* diamond cubic Si, Mn interstitial (Mn$_{i}$), charge +1, spin 2, about C3v symmetry, nucleus: Si with 4 Si at 2.34 to 2.41 Å and 1 Mn at 2.47 Å, 2.47 Å from the atom with the most spin, mean of 3 alike: PBEsol on HSE06 geometries net spin on the atom (in its Voronoi cell) 0.082 electrons
* baddeleyite-type HfO$_2$, pair made of N substituting for O and N substituting for O (N$_{O}$–N$_{O}$), charge +2, spin 1, on the O site with 3 Hf at a mean 2.08 Å and the O site with 3 Hf at a mean 2.08 Å, about C1 symmetry, nucleus: Hf with 5 O at 2.01 to 2.16 Å and 2 N at 2.22 to 2.35 Å, 2.22 Å from the atom with the most spin: PBEsol on HSE06 geometries net spin on the atom (in its Voronoi cell) 0.090 electrons
* 4H-CSi in P6$_3$mc, Co interstitial (Co$_{i}$), 4H polytype, charge +1, spin 1, about C3v symmetry, nucleus: Si with 4 C at 1.81 to 1.98 Å and 1 Co at 2.12 Å, 2.12 Å from the atom with the most spin, mean of 3 alike: PBEsol on HSE06 geometries net spin on the atom (in its Voronoi cell) 0.015 electrons